Formula	System	Theory	Remark	WF [eV]
ZrTe2	sheet	r²SCAN	doubtful	4.96
Hf2SSe2Te	sheet	PBEsol	doubtful	4.98